{"compound": "Ti4V2C3", "space_group": "P31m", "method": "SevenNet-l3i5 (machine-learned potential)", "remark": "doubtful: the cell is unstable against strain in DFT", "second-order elastic constant C44 [GPa]": 63.61, "Poisson's ratio νH in the Hill approximation": 0.303, "polycrystalline longitudinal sound velocity [km s⁻¹]": 7.561, "polycrystalline shear wave velocity [km s⁻¹]": 4.023, "θD from the mean sound velocity [K]": 577.7}
{"compound": "InGa2P2As", "space_group": "Imm2", "method": "PBEsol", "formation energy from the elements [eV per atom]": -0.3}
{"compound": "Mg2Sc2Ni", "space_group": "I4/mmm", "method": "PBEsol+DMFT", "largest persistent d-electron local moment in the paramagnet [μB]": 0.055, "maximum instantaneous local moment of a d shell [μB]": 1.015, "quasiparticle mass enhancement": 1.079}
{"compound": "NbRhCo4", "space_group": "F-43m", "method": "r2SCAN", "D(E) averaged from about 0.4 eV below to about 0.4 eV above EF [states/eV per atom]": 0.996, "spin polarization near the Fermi level [%]": -59.54, "Γ-point frequency of the computational cell's topmost phonon branch [1/cm]": 347.5, "maximum site-projected spin moment [μB]": 1.908}
{"compound": "BaPdSe2O6", "space_group": "C2/c", "method": "PBEsol", "static k value": 9}
{"compound": "ordered TiCd0.75Hg0.25", "space_group": "I4/mmm", "method": "HSE06", "remark": "without LO-TO splitting", "maximum zone-center phonon frequency (no LO-TO splitting) [1/cm]": 224}
{"compound": "NiAg4Al5", "space_group": "P4/mmm", "method": "PET-OMat-S (machine-learned potential)", "remark": "doubtful: the cell is unstable against strain in DFT", "bulk modulus K [GPa]": 94}
{"compound": "CdHgZnS3", "space_group": "Imm2", "method": "PET-OMAD-S (machine-learned potential)", "formation energy from the elements [eV per atom]": -0.5}
{"compound": "Cd6Te5Se", "space_group": "Cm", "system": "+2.25% (010) biaxial strain", "method": "WC", "theoretical direct gap Eg,dir [eV]": 0.182}
{"compound": "Ag4OSe", "space_group": "P4mm", "method": "HSE06", "conduction-band effective mass [mₑ]": 0.23}
{"compound": "Pt3GeSe4Te4", "space_group": "Cm", "method": "LDA", "theoretical energy gap [eV]": 0.0}
{"compound": "W3MoRh2", "space_group": "Fmm2", "method": "LDA", "remark": "doubtful: it includes the strain energy of another functional's geometry", "formation energy from the elements [eV per atom]": 0.2}
{"compound": "MgHg4Se5", "space_group": "I-4m2", "method": "PBEsol", "remark": "without LO-TO splitting", "maximum zone-center phonon frequency (no LO-TO splitting) [1/cm]": 280}
{"compound": "V6CoPd", "space_group": "Pm-3", "method": "r2SCAN", "volume per atom [Å3/atom]": 13}
{"compound": "ZrCu2", "space_group": "Cmcm", "method": "HSE06", "theoretical energy gap [eV]": 0.0}
{"compound": "LaHf2Hg3In6", "space_group": "C2/m", "method": "PBEsol", "remark": "without LO-TO splitting", "maximum zone-center phonon frequency (no LO-TO splitting) [1/cm]": 186}
{"compound": "ScSbO4", "space_group": "Cmmm", "method": "PBEsol", "hole conductivity effective mass (directional harmonic mean) [mₑ]": 1.632, "Voigt–Reuss–Hill shear modulus [GPa]": 91.99, "Young's modulus (Voigt–Reuss–Hill average) [GPa]": 236.4, "Poisson's ratio νH in the Hill approximation": 0.285, "polycrystalline longitudinal sound velocity [km s⁻¹]": 7.555}
{"compound": "ordered W0.5Mo0.5O2", "space_group": "R3m", "method": "r2SCAN+rVV10", "mass per unit volume [g/cc]": 8.477, "mean nearest-neighbour distance [Å]": 2.029, "lattice parameter a [Å]": 2.807, "c-axis lattice parameter [Å]": 29.61, "O-site bond length averaged over the 3 nearest neighbours [Å]": 2.029}
{"compound": "As2OS2", "space_group": "P1", "method": "HSE06+D3(BJ)", "formation energy from the elements [eV per atom]": -0.5}
{"compound": "ordered Sn0.8Ge0.2Te", "space_group": "R-3m", "method": "GAM", "remark": "doubtful", "conduction-band effective mass [mₑ]": 0.14}
{"compound": "Ti4TaW3Al2", "space_group": "P4mm", "method": "r2SCAN", "electron-phonon resistivity at 300 K [μΩ cm]": 39}
{"compound": "Na2TlCl3", "space_group": "Immm", "method": "r2SCAN+SOC", "remark": "doubtful", "hole conductivity effective mass (directional harmonic mean) [mₑ]": 0.778}
{"compound": "In2GaAlSb2P2", "space_group": "P1", "method": "optB86b-vdW", "theoretical direct gap Eg,dir [eV]": 0.528}
{"compound": "ReCoB2", "space_group": "Amm2", "method": "TM", "volume per atom [Å3/atom]": 9}